GGA-PBEsol predicts that a 2D sheet of tungsten sulfide WS2 has an E_vac − E_VBM of 5.7 eV.
DFT-LDA gives a 2D sheet of molybdenum telluride MoTe2 (2L, θ = 180°, Te atop Te) an E_vac − E_VBM of 5.1 eV.